Simulation summary

According to B3LYP-D4/C-PCM, the second intermediate in the aqueous cleavage of the Si-Si bond of Si(SiH3)(CH3)(OH)-SiH3 (a cluster model of silicon with carbon) by OH⁻ (3 further explicit waters, etchant at 1 mol/L, associative path; at this point: with the bond broken and a new group on the center) has a Si–Si(leaving group) distance of 4.091 Å.
According to B3LYP-D4/C-PCM, the first transition state in the aqueous cleavage of the Si-Si bond of Si(OH)-Si across the dimer of a nine-atom cage cut from Si(100) and capped with H (a cluster model of silicon) by F⁻ (3 further explicit waters, etchant at 1 mol/L, associative path; at this point: Si-F forms) has a Si–Si(leaving group) distance of 2.402 Å, an imaginary frequency magnitude of 56 cm^-1, a forming Si–F bond distance of 2.861 Å and a ∠(forming bond, bond to LG) of 179 °.
According to B3LYP-D4/C-PCM, the fifth transition state in the aqueous cleavage of the Si-Si bond of SiH2(OH)-Si(OH)3 (a cluster model of silicon) by HF2⁻ (3 further explicit waters, etchant at 1 mol/L, associative path; at this point: 2 H transfers) has a Si–Si(leaving group) distance of 4.411 Å and an imaginary frequency magnitude of 802 cm^-1.